We ran r2SCAN+rVV10 shifted to the HSE06 gap on C$_{13}$H$_{13}$FN$_2$OS (space group P-1, no. 2) and found that its n(0) is 1.77, its ε$_∞$ is 3.14, its index of refraction at 589 nm is 1.84, its long-wavelength Δn is 0.295, its birefringence value (Δn) at λ = 589 nm is 0.384 and its Abbe number is 13. When C15H16N5O3 (space group P-1) is calculated with r2SCAN+rVV10 shifted to the HSE06 gap, the n(0) is 1.80, the ε$_∞$ is 3.26, the index of refraction at 589 nm is 1.94, the long-wavelength Δn is 0.262, the birefringence value (Δn) at λ = 589 nm is 0.289 and the lowest photon energy with direct absorption coefficient α$_{dir}$ ≥ 1 μm⁻¹ is 2.26 eV. We ran r2SCAN+rVV10 shifted to the HSE06 gap on FrNaS (space group P4/nmm, no. 129) and found that its n(0) is 1.99, its ε$_∞$ is 3.98, its index of refraction at 589 nm is 2.08, its long-wavelength Δn is 0.009, its birefringence value (Δn) at λ = 589 nm is 0.007 and its Abbe number is 14. We ran r2SCAN+rVV10 shifted to the HSE06 gap on C18H15AlCl3P (space group P-1) and found that its n(0) is 1.78, its ε$_∞$ is 3.16, its index of refraction at 589 nm is 1.82, its long-wavelength Δn is 0.118, its birefringence value (Δn) at λ = 589 nm is 0.132 and its Abbe number is 24.